Calculated properties

InGa3N2Sb2 (Cm), (010) surface, 5.7 Å film by HSE06 → theoretical band gap 1.26 eV
YTaAl(100) (P4/nmm, #129), slab thickness = 8.1 Å by optB86b-vdW → work function 3.67 eV
Ti₅GeSb₂ (C2/c, #15) by r2SCAN → density of states within about 0.4 eV of the Fermi level 0.798 states/eV per atom
molybdenum mononitride (P6₃/mmc, #194), Au substitutional on Mo (site 2 of 2), 1 of 16 replaced by PBEsol → density of states within about 0.4 eV of the Fermi level 0.442 states/eV per atom
K₄AgCl₅(100) (I4, #79), slab thickness = 9.5 Å by N12-SX → theoretical band gap 4.28 eV
Cs2GeCl4Br2 (I4/mmm), (101) surface, 11.9 Å film by HSE06 → surface energy 0.06 J/m²
Ta₄Al₅ (I4/mmm, #139), Pb substitutional on Al (next to 8 Al and 4 Ta), 1 of 15 replaced by r2SCAN → lattice constant a 8.926 Å, lattice constant c 3.776 Å, mean distance from the doped site to its 12 nearest neighbours 2.928 Å, change in volume per atom 2.348 %
VSe₅ (Cmcm, #63) by r2SCAN+D3(BJ) → energy of formation -0.40 eV per atom
YNiP (P63/mmc), neutral C interstitial, 36-atom cell by HSE06 → density of states within about 0.4 eV of the Fermi level 0.337 states/eV per atom
ytterbium(II) bromide(010) (Pbca, #61), slab thickness = 13.5 Å by HISS → ionization potential 7.03 eV
InAl4Sb5 (I-4m2), neutral Al-on-Sb antisite (site 3 of 3), 30-atom cell by PBEsol (remark: doubtful) → net spin moment of the cell 0.152 μB, largest spin moment on one atom 0.024 μB
CsAgBr₂Cl (I4/mmm, #139), neutral Cl vacancy defect, 30-atom supercell by optPBE-vdW (remark: doubtful) → net spin moment of the cell 0.404 μB, largest spin moment on one atom 0.057 μB